PBE+D3(BJ) gives AgIn2Bi2 (space group I4mm) (on the lattice of CuIn2Bi2) a mean nearest-neighbour (NN) spacing of 3.119 Å and an average nearest-neighbor distance at the 12-coordinate Ag site of 3.119 Å.
PBEsol gives KTiPBr2 (space group P-6m2, hexagonal) (cell parameters taken from KHfPBr2) a mean nearest-neighbour (NN) spacing of 2.684 Å and an average nearest-neighbor distance at the 5-coordinate Ti site of 2.538 Å.
PBE gives 21R-SiC (under uniaxial strain of +1.5% in the [0001] direction, other dimensions fixed) a mean nearest-neighbour (NN) spacing of 1.900 Å, a minimum first-shell coordination distance d_min of C of 1.900 Å and a longest C bond length in the first coordination shell of 1.926 Å.
PBEsol gives Pt6STe5 (space group Cm, monoclinic) (strained +3.6% in shear between [100] and [010]) a mean nearest-neighbour (NN) spacing of 2.505 Å, a minimum first-shell coordination distance d_min of S of 2.342 Å and a longest S bond length in the first coordination shell of 2.344 Å.
LDA gives an atomically thin sheet of As a mean nearest-neighbour (NN) spacing of 2.444 Å, an out-of-plane distance between the outermost atoms of 2.394 Å, a lattice constant a of 3.690 Å, a lattice parameter b of 4.316 Å and an average nearest-neighbor distance at the 3-coordinate As site of 2.472 Å.
PBEsol gives In2Ga3P2As3 (space group Cm, monoclinic) (+1.5% (010) biaxial strain, out-of-plane dimension fixed) a mean nearest-neighbour (NN) spacing of 2.460 Å, a minimum first-shell coordination distance d_min of In of 2.553 Å and a longest In bond length in the first coordination shell of 2.655 Å.
PBE gives InAuP2 (space group P-4m2, tetragonal) (cell parameters taken from InGaP2) a mean nearest-neighbour (NN) spacing of 2.447 Å and an average nearest-neighbor distance at the 4-coordinate Au site of 2.409 Å.
PBE predicts that Cd2Hg2SeTe3 (space group Cm, monoclinic) (strained +2.25% in shear between [100] and [010]) has a mean nearest-neighbour (NN) spacing of 2.791 Å, a minimum first-shell coordination distance d_min of Hg of 2.770 Å and a longest Hg bond length in the first coordination shell of 2.866 Å.
PBEsol predicts that InGaAlSb3 (space group Imm2, orthorhombic) (strained +1.5% in shear between [010] and [100]) has a mean nearest-neighbour (NN) spacing of 2.692 Å, a minimum first-shell coordination distance d_min of Ga of 2.666 Å and a longest Ga bond length in the first coordination shell of 2.675 Å.
r2SCAN gives GeSc2Se2Te2 (space group I-4m2, tetragonal) (-3.6% (001) biaxial strain, out-of-plane dimension fixed) a mean nearest-neighbour (NN) spacing of 2.748 Å, a minimum first-shell coordination distance d_min of Ge of 2.788 Å and a longest Ge bond length in the first coordination shell of 2.800 Å.
r2SCAN gives In3Cu5O4 (space group C2, monoclinic) (+2% (001) biaxial strain, out-of-plane dimension fixed) a mean nearest-neighbour (NN) spacing of 1.958 Å, a minimum first-shell coordination distance d_min of O of 1.818 Å and a longest O bond length in the first coordination shell of 1.850 Å.
PBE gives CoNi2Si6 (space group I4/mmm, tetragonal) (strained +4.5% in shear between [001] and [100]) a mean nearest-neighbour (NN) spacing of 2.307 Å, a minimum first-shell coordination distance d_min of Co of 2.297 Å and a longest Co bond length in the first coordination shell of 2.344 Å.
PBEsol predicts that Au3Zn3Ga2 (space group Amm2, orthorhombic) (cell parameters taken from Cd3Zn3Ga2) has a mean nearest-neighbour (NN) spacing of 2.744 Å and an average nearest-neighbor distance at the 12-coordinate Au site of 2.965 Å.
PBE+D3(BJ) predicts that TaPt3S6Se2 (space group P2/m, monoclinic) (+2% (100) biaxial strain, out-of-plane dimension fixed) has a mean nearest-neighbour (NN) spacing of 2.444 Å, a minimum first-shell coordination distance d_min of Pt of 2.397 Å and a longest Pt bond length in the first coordination shell of 2.525 Å.
PBEsol gives Fe2CoPd (space group P4/mmm, tetragonal) (under uniaxial strain of -3.6% in the [001] direction, other dimensions fixed) a mean nearest-neighbour (NN) spacing of 2.442 Å, a minimum first-shell coordination distance d_min of Fe of 2.388 Å and a longest Fe bond length in the first coordination shell of 2.882 Å.
PBE gives Y2Sc2Al3N7 (space group R-3m, rhombohedral) (strained +1.8% in shear between [1-100] and [0001]) a mean nearest-neighbour (NN) spacing of 2.193 Å, a minimum first-shell coordination distance d_min of Y of 2.338 Å and a longest Y bond length in the first coordination shell of 2.366 Å.
PBEsol predicts that stannite Cu2ZnGeS4 (cell parameters taken from Cu2ZnSnS4) has a mean nearest-neighbour (NN) spacing of 2.319 Å and an average nearest-neighbor distance at the 4-coordinate Ge site of 2.307 Å.
rev-vdW-DF2 predicts that In2ClI (space group Amm2, orthorhombic) (under uniaxial strain of +1.5% in the [010] direction, other dimensions fixed) has a mean nearest-neighbour (NN) spacing of 3.014 Å, a minimum first-shell coordination distance d_min of I of 3.205 Å and a longest I bond length in the first coordination shell of 3.346 Å.
PBE predicts that ilmenite-type MnTiO3 (strained +3.38% in shear between [1-100] and [11-20]) has a mean nearest-neighbour (NN) spacing of 1.928 Å, a minimum first-shell coordination distance d_min of Ti of 1.883 Å and a longest Ti bond length in the first coordination shell of 2.134 Å.
PBEsol gives SnSi6Ge7 (space group R3m, rhombohedral) (under uniaxial strain of +2% in the [0001] direction, other dimensions fixed) a mean nearest-neighbour (NN) spacing of 2.434 Å, a minimum first-shell coordination distance d_min of Ge of 2.406 Å and a longest Ge bond length in the first coordination shell of 2.675 Å.
PBE gives Ruddlesden-Popper Ba2PbO4 (space group I4/mmm) (+3.6% shear strain between [001] and [110]) a mean nearest-neighbour (NN) spacing of 2.290 Å.
LDA gives Mn3CoNi8 (space group P4/mmm) (+3.38% shear strain between [001] and [100]) a mean nearest-neighbour (NN) spacing of 2.399 Å, a minimum first-shell coordination distance d_min of Mn of 2.394 Å and a longest Mn bond length in the first coordination shell of 2.493 Å.
PBE predicts that V3GeTe5Se (space group Fmm2, orthorhombic) (strained +4.5% in shear between [010] and [001]) has a mean nearest-neighbour (NN) spacing of 2.699 Å, a minimum first-shell coordination distance d_min of Ge of 2.702 Å and a longest Ge bond length in the first coordination shell of 3.032 Å.
PBEsol gives Sr2NbTiO6 (space group P4/mmm, tetragonal) (-1.5% (001) biaxial strain, out-of-plane dimension fixed) a mean nearest-neighbour (NN) spacing of 2.102 Å, a minimum first-shell coordination distance d_min of Sr of 2.693 Å and a longest Sr bond length in the first coordination shell of 2.868 Å.